First-principles data

| formula | case | functional | remark | result |
|---|---|---|---|---|
| neutral Si atom interacting with a neutral Cs atom in vacuum | b = 0 trajectory on the lowest electronic state found, as a function of relative translational energy | scalar-relativistic PBE0 | not checked against measurements | minimum internuclear distance at a collision energy of 1000 eV 0.566 Å; minimum internuclear distance at a collision energy of 3000 eV 0.3789 Å |
| an isolated pair of neutral Cr and Os atoms | lowest electronic state found, head-on collision, by centre-of-mass energy | scalar-relativistic MP2 | not checked against measurements; lacks spin-orbit coupling, which matters here; far from CCSD(T), as second order isn't enough | minimum internuclear distance at a collision energy of 30 eV 1.234 Å |
| neutral Ti atom interacting with a neutral Sb atom in vacuum | b = 0 trajectory on the lowest electronic state found, as a function of relative translational energy | scalar-relativistic r2SCAN | not checked against measurements; r2SCAN's free Ti atom has a configuration that isn't the lowest in CCSD(T) | minimum internuclear distance at a collision energy of 1 eV 1.973 Å; minimum internuclear distance at a collision energy of 3 eV 1.869 Å; minimum internuclear distance at a collision energy of 10 eV 1.667 Å; minimum internuclear distance at a collision energy of 30 eV 1.421 Å; minimum internuclear distance at a collision energy of 100 eV 1.129 Å |
| an isolated pair of neutral Al and Cd atoms | lowest electronic state found, head-on collision, by centre-of-mass energy | scalar-relativistic CCSD(T) | not checked against measurements | minimum internuclear distance at a collision energy of 1 eV 2.142 Å; minimum internuclear distance at a collision energy of 3 eV 1.907 Å; minimum internuclear distance at a collision energy of 10 eV 1.591 Å; minimum internuclear distance at a collision energy of 30 eV 1.295 Å; minimum internuclear distance at a collision energy of 100 eV 1.012 Å; minimum internuclear distance at a collision energy of 300 eV 0.775 Å |
| neutral O atom interacting with a neutral V atom in vacuum | b = 0 trajectory on the lowest electronic state found, as a function of relative translational energy | scalar-relativistic CCSD(T) | not checked against measurements | minimum internuclear distance at a collision energy of 1000 eV 0.3653 Å; minimum internuclear distance at a collision energy of 3000 eV 0.2258 Å |
| neutral K atom interacting with a neutral Ru atom in vacuum | b = 0 trajectory on the lowest electronic state found, as a function of relative translational energy | scalar-relativistic PBE0 | not checked against measurements | minimum internuclear distance at a collision energy of 1000 eV 0.571 Å; minimum internuclear distance at a collision energy of 3000 eV 0.3904 Å |
| neutral Mn atom interacting with a neutral W atom in vacuum | b = 0 trajectory on the lowest electronic state found, as a function of relative translational energy | scalar-relativistic ωB97M-V | not checked against measurements | minimum internuclear distance at a collision energy of 300 eV 0.838 Å; minimum internuclear distance at a collision energy of 1000 eV 0.634 Å; minimum internuclear distance at a collision energy of 3000 eV 0.4586 Å |
| neutral K atom interacting with a neutral Y atom in vacuum | b = 0 trajectory on the lowest electronic state found, as a function of relative translational energy | scalar-relativistic Hartree-Fock | not checked against measurements | minimum internuclear distance at a collision energy of 1000 eV 0.555 Å; minimum internuclear distance at a collision energy of 3000 eV 0.3798 Å |
| neutral C atom interacting with a neutral In atom in vacuum | b = 0 trajectory on the lowest electronic state found, as a function of relative translational energy | scalar-relativistic ωB97M-V | not checked against measurements | minimum internuclear distance at a collision energy of 1 eV 1.629 Å; minimum internuclear distance at a collision energy of 3 eV 1.529 Å; minimum internuclear distance at a collision energy of 10 eV 1.336 Å; minimum internuclear distance at a collision energy of 30 eV 1.106 Å; minimum internuclear distance at a collision energy of 100 eV 0.842 Å; minimum internuclear distance at a collision energy of 300 eV 0.630 Å |
| an isolated pair of neutral Cr and W atoms | lowest electronic state found, head-on collision, by centre-of-mass energy | scalar-relativistic MP2 | not checked against measurements; lacks spin-orbit coupling, which matters here; less sure, as one determinant describes the pair poorly; far from CCSD(T), as second order isn't enough | minimum internuclear distance at a collision energy of 1 eV 1.390 Å; minimum internuclear distance at a collision energy of 3 eV 1.372 Å; minimum internuclear distance at a collision energy of 10 eV 1.321 Å; minimum internuclear distance at a collision energy of 30 eV 1.211 Å |
| neutral Ru atom interacting with a neutral Re atom in vacuum | b = 0 trajectory on the lowest electronic state found, as a function of relative translational energy | scalar-relativistic PBE0 | not checked against measurements | minimum internuclear distance at a collision energy of 300 eV 0.946 Å; minimum internuclear distance at a collision energy of 1000 eV 0.721 Å; minimum internuclear distance at a collision energy of 3000 eV 0.530 Å |
| an isolated pair of neutral Al and Ca atoms | lowest electronic state found, head-on collision, by centre-of-mass energy | scalar-relativistic MP2 | not checked against measurements | minimum internuclear distance at a collision energy of 1000 eV 0.4257 Å; minimum internuclear distance at a collision energy of 3000 eV 0.2641 Å |
| neutral B atom interacting with a neutral O atom in vacuum | b = 0 trajectory on the lowest electronic state found, as a function of relative translational energy | scalar-relativistic PBE0 | not checked against measurements | minimum internuclear distance at a collision energy of 1 eV 0.882 Å; minimum internuclear distance at a collision energy of 3 eV 0.860 Å; minimum internuclear distance at a collision energy of 10 eV 0.802 Å; minimum internuclear distance at a collision energy of 30 eV 0.702 Å; minimum internuclear distance at a collision energy of 100 eV 0.539 Å; minimum internuclear distance at a collision energy of 300 eV 0.3493 Å |
| neutral Fe atom interacting with a neutral Nb atom in vacuum | b = 0 trajectory on the lowest electronic state found, as a function of relative translational energy | scalar-relativistic ωB97M-V | not checked against measurements | minimum internuclear distance at a collision energy of 1000 eV 0.594 Å; minimum internuclear distance at a collision energy of 3000 eV 0.4131 Å |
| an isolated pair of neutral Na and Lu atoms | lowest electronic state found, head-on collision, by centre-of-mass energy | scalar-relativistic r2SCAN | not checked against measurements | minimum internuclear distance at a collision energy of 1000 eV 0.520 Å; minimum internuclear distance at a collision energy of 3000 eV 0.3571 Å |
| an isolated pair of neutral Cu and Ta atoms | lowest electronic state found, head-on collision, by centre-of-mass energy | scalar-relativistic CCSD(T) | not checked against measurements | minimum internuclear distance at a collision energy of 300 eV 0.856 Å |
| an isolated pair of neutral Si and Pd atoms | lowest electronic state found, head-on collision, by centre-of-mass energy | scalar-relativistic LDA | not checked against measurements | minimum internuclear distance at a collision energy of 1 eV 1.575 Å; minimum internuclear distance at a collision energy of 3 eV 1.522 Å; minimum internuclear distance at a collision energy of 10 eV 1.397 Å; minimum internuclear distance at a collision energy of 30 eV 1.221 Å; minimum internuclear distance at a collision energy of 100 eV 0.991 Å; minimum internuclear distance at a collision energy of 300 eV 0.768 Å |
| neutral Ti atom interacting with a neutral Ta atom in vacuum | b = 0 trajectory on the lowest electronic state found, as a function of relative translational energy | scalar-relativistic Hartree-Fock | not checked against measurements; lacks spin-orbit coupling, which matters here | minimum internuclear distance at a collision energy of 3 eV 1.980 Å; minimum internuclear distance at a collision energy of 10 eV 1.584 Å; minimum internuclear distance at a collision energy of 30 eV 1.333 Å; minimum internuclear distance at a collision energy of 100 eV 1.067 Å |
| an isolated pair of neutral In and La atoms | lowest electronic state found, head-on collision, by centre-of-mass energy | scalar-relativistic r2SCAN | not checked against measurements; r2SCAN's free La atom has a configuration that isn't the lowest in CCSD(T) | minimum internuclear distance at a collision energy of 1 eV 2.292 Å; minimum internuclear distance at a collision energy of 3 eV 2.131 Å; minimum internuclear distance at a collision energy of 10 eV 1.877 Å; minimum internuclear distance at a collision energy of 30 eV 1.597 Å; minimum internuclear distance at a collision energy of 100 eV 1.265 Å |
| neutral F atom interacting with a neutral Ba atom in vacuum | b = 0 trajectory on the lowest electronic state found, as a function of relative translational energy | scalar-relativistic PBE0 | not checked against measurements | minimum internuclear distance at a collision energy of 1000 eV 0.4927 Å; minimum internuclear distance at a collision energy of 3000 eV 0.3263 Å |
| neutral Mo atom interacting with a neutral La atom in vacuum | b = 0 trajectory on the lowest electronic state found, as a function of relative translational energy | scalar-relativistic MP2 | not checked against measurements; less sure, as one determinant describes the pair poorly | minimum internuclear distance at a collision energy of 300 eV 0.968 Å |
| neutral Kr atom interacting with a neutral Tc atom in vacuum | b = 0 trajectory on the lowest electronic state found, as a function of relative translational energy | scalar-relativistic MP2 | not checked against measurements; less sure, as one determinant describes the pair poorly | minimum internuclear distance at a collision energy of 3 eV 2.065 Å |
| neutral Ti atom interacting with a neutral In atom in vacuum | b = 0 trajectory on the lowest electronic state found, as a function of relative translational energy | scalar-relativistic r2SCAN | not checked against measurements; r2SCAN's free Ti atom has a configuration that isn't the lowest in CCSD(T) | minimum internuclear distance at a collision energy of 1 eV 2.064 Å; minimum internuclear distance at a collision energy of 3 eV 1.928 Å; minimum internuclear distance at a collision energy of 10 eV 1.681 Å; minimum internuclear distance at a collision energy of 30 eV 1.405 Å; minimum internuclear distance at a collision energy of 100 eV 1.100 Å |
| neutral Kr atom interacting with a neutral Re atom in vacuum | b = 0 trajectory on the lowest electronic state found, as a function of relative translational energy | scalar-relativistic LDA | not checked against measurements; lacks spin-orbit coupling, which matters here | minimum internuclear distance at a collision energy of 1 eV 2.326 Å; minimum internuclear distance at a collision energy of 3 eV 2.034 Å; minimum internuclear distance at a collision energy of 10 eV 1.728 Å; minimum internuclear distance at a collision energy of 30 eV 1.464 Å; minimum internuclear distance at a collision energy of 100 eV 1.178 Å |